DFT results

Q: What does PBE+rVV10L give for a sheet of Bi2Te3?
A: The ionization energy is 5.47 eV.

Q: What does PBEsol give for GeBiTe₂ [P2/m]?
A: The DOS within ~0.2 eV of EF is 0.498 states/eV per atom and the average band velocity magnitude at EF is 7.818 10⁵ m/s.

Task: estimate the PBE result for the (110) surface of B2 CoAl [Pm-3m] (4.0 Å film).
Answer: E_surf 2.26 J m-2

Q: What does HSE06 give for TiHfO₄ [I4̄m2]?
A: The computed E_gap is 3.71 eV.
Experimentally, TiHfO4 (orthorhombic, Pbcn) has an optical gap of 3.42 eV (nanostructure, nanocrystalline sputtered film, allowed indirect transition, optical transmission).